Calculated properties

Within r²SCAN, the (100) surface of HfNb2VC4 (I4/mmm) (6.6 Å film) is found to have an average nearest-neighbor distance of 2.132 angstrom, a z_max − z_min of the slab's atomic positions of 4.527 angstrom and a smallest interatomic separation of 1.978 angstrom. The (11-20) surface of LiBeAs (P63mc) (9.6 Å film) was studied in HSE06, where its average nearest-neighbor distance equals 2.320 angstrom, its z_max − z_min of the slab's atomic positions equals 7.837 angstrom and its smallest interatomic separation equals 2.202 angstrom. The (100) surface of NpFe2Si2 (I4/mmm) (3.9 Å film) was studied in PBEsol, where its average nearest-neighbor distance equals 2.139 angstrom, its z_max − z_min of the slab's atomic positions equals 3.059 angstrom and its smallest interatomic separation equals 2.045 angstrom. The (110) face of Ag2ClBr (#122) (film 10.6 angstroms in thickness) was studied in r²SCAN, where its average nearest-neighbor distance equals 2.557 angstrom, its z_max − z_min of the slab's atomic positions equals 8.702 angstrom and its smallest interatomic separation equals 2.486 angstrom. The (100) face of Hf6CN5 (#12) (film 13.5 angstroms in thickness) was studied in PBEsol, where its average nearest-neighbor distance equals 2.204 angstrom, its z_max − z_min of the slab's atomic positions equals 11.40 angstrom and its smallest interatomic separation equals 2.097 angstrom. Within r²SCAN, the (110) face of ZnRh5Mo4 (#123) (film 5.8 angstroms in thickness) is found to have an average nearest-neighbor distance of 2.632 angstrom, a z_max − z_min of the slab's atomic positions of 4.298 angstrom and a smallest interatomic separation of 2.570 angstrom. Within r²SCAN, the (110) face of ZrLaTe3 (#12) (film 7.8 angstroms in thickness) is found to have an average nearest-neighbor distance of 2.913 angstrom, a z_max − z_min of the slab's atomic positions of 7.691 angstrom and a smallest interatomic separation of 2.726 angstrom. Within r²SCAN, the (100) face of ScAsTe (#129) (film 3.9 angstroms in thickness) is found to have an average nearest-neighbor distance of 2.740 angstrom, a z_max − z_min of the slab's atomic positions of 3.461 angstrom and a smallest interatomic separation of 2.580 angstrom.